Q: What does DFT-HSE06 give for the (100) face of cesium lead fluoride (CsPb2F5) (space group I4/mmm, #139) (11.8 Å thick) (remark: doubtful: the cell's symmetry or starting geometry may have kept it from a lower structure)?
A: The surface energy per unit area is 0.21 J/m².

Task: estimate the DFT-HSE06 result for the (110) face of YZr4Ru5 intermetallic (space group P4/mmm, #123) (6.9 Å thick) (remark: doubtful: it includes the strain energy of another functional's geometry).
Answer: surface energy per unit area 2.43 J/m²

Q: What does SOGGA give for the (10-10) face of palladium(II,IV) fluoride (space group P321, #150) (15.6 Å thick) (remark: doubtful: it includes the strain energy of another functional's geometry)?
A: The surface energy per unit area is 0.36 J/m².

Task: estimate the DFT-HSE06 result for the (100) surface of Ag8In (space group I4/mmm) (8.7 Å film) (remark: doubtful: it includes the strain energy of another functional's geometry).
Answer: surface energy per unit area 0.90 J/m²

Q: What does DFT-PBEsol give for the (11-20) surface of ScSnO2 (space group R-3m) (6.4 Å film)?
A: The surface energy per unit area is 1.07 J/m².

Task: estimate the DFT-r2SCAN result for the (010) face of ordered Mg0.4Zn0.6S0.8Se0.2 (space group Cm, #8) (7.8 Å thick).
Answer: surface energy per unit area 0.56 J/m²

Q: What does DFT-r2SCAN give for the (10-11) face of tantalum indium selenide (Ta3In2Se6) (space group R32, #155) (15.1 Å thick) (remark: doubtful: it includes the strain energy of another functional's geometry)?
A: The surface energy per unit area is 0.84 J/m².

Q: What does PET-OMat-S (machine-learned potential) give for the (110) face of Fe5Co3PtNi intermetallic (space group P4mm, #99) (7.7 Å thick)?
A: The surface energy per unit area is 2.23 J/m².

Q: What does DFT-HSE06 give for the (010) face of BiSbSc2 (space group Pbcm, #57) (7.2 Å thick) (remark: doubtful: it includes the strain energy of another functional's geometry)?
A: The surface energy per unit area is 0.86 J/m².

Q: What does r2SCAN+D3(BJ)-ATM give for the (010) face of bismuth aluminum telluride (BiAlTe3) (space group P2_1/m, #11) (12.4 Å thick)?
A: The surface energy per unit area is 0.25 J/m².

Q: What does DFT-HSE06 give for the (10-10) face of MgScPt intermetallic (space group P-62m, #189) (6.1 Å thick) (remark: doubtful: it includes the strain energy of another functional's geometry)?
A: The surface energy per unit area is 1.33 J/m².

Task: estimate the r2SCAN+rVV10 result for the (010) surface of V3Mo (space group Immm) (12.8 Å film).
Answer: surface energy per unit area 3.07 J/m²

Q: What does DFT-HSE06 give for the (100) surface of BaNi3P2 (space group C2/m) (13.2 Å film) (remark: doubtful: it includes the strain energy of another functional's geometry)?
A: The surface energy per unit area is 1.05 J/m².

Q: What does DFT-HSE06 give for the (110) face of Sc3Se2Te2 (space group C2/m, #12) (11.1 Å thick) (remark: doubtful: it includes the strain energy of another functional's geometry)?
A: The surface energy per unit area is 0.60 J/m².

Task: estimate the DFT-r2SCAN result for the (11-20) face of scandium zirconium nitride (ScZrN2) (space group R-3m, #166) (8.0 Å thick).
Answer: surface energy per unit area 2.96 J/m²

Q: What does SevenNet-l3i5 (machine-learned potential) give for the (001) face of CeRu4Sn6 intermetallic (space group I-42m, #121) (14.6 Å thick)?
A: The surface energy per unit area is 1.02 J/m².

Task: estimate the PET-OMAD-S (machine-learned potential) result for the (010) face of Ag2GeK2Se4 (space group Fddd, #70) (10.2 Å thick).
Answer: surface energy per unit area 0.24 J/m²

Task: estimate the MACE-MPA-0 (machine-learned potential) result for the (100) face of LaAg2Zn2 intermetallic (space group I4/mmm, #139) (8.5 Å thick).
Answer: surface energy per unit area 0.79 J/m²

Task: estimate the DFT-r2SCAN result for the (110) surface of Fe8Ir (space group I4/mmm) (12.1 Å film).
Answer: surface energy per unit area 2.61 J/m²

Task: estimate the DFT-HSE06 result for the (101) face of V4W3 intermetallic (space group I4/mmm, #139) (9.1 Å thick) (remark: doubtful: it includes the strain energy of another functional's geometry).
Answer: surface energy per unit area 3.47 J/m²

Task: estimate the PET-OMat-S (machine-learned potential) result for the (11-20) face of ordered Ti2CGe0.5Sn0.5 (space group P-6m2, #187) (7.8 Å thick).
Answer: surface energy per unit area 2.03 J/m²

Task: estimate the r2SCAN+SOC result for the (0001) face of Ir2Rh intermetallic (space group P-3m1, #164) (19.8 Å thick).
Answer: surface energy per unit area 2.37 J/m²

Q: What does DFT-HSE06 give for the (100) face of AgFRaS (space group P4/nmm, #129) (4.3 Å thick)?
A: The surface energy per unit area is 0.51 J/m².

Q: What does DFT-PBEsol give for the (110) surface of NiB (space group I41/amd) (6.2 Å film)?
A: The surface energy per unit area is 1.75 J/m².